{"formula": "NH₃(a) + I(a) → NH₂(a) + HI(a) on NiSi₂(111) (Si-terminated)", "xc": "harmonic transition-state theory on rev-vdW-DF2", "remark": "this method missed its lab check on barriers; a lower minimum lies just before the saddle", "log10 of the forward rate constant in s⁻¹ (200 °C, per site at unit coverages)": 3.8, "log10 of the forward rate constant in s⁻¹ (300 °C, per site at unit coverages)": 5.7, "log10 of the forward rate constant in s⁻¹ (400 °C, per site at unit coverages)": 7.0}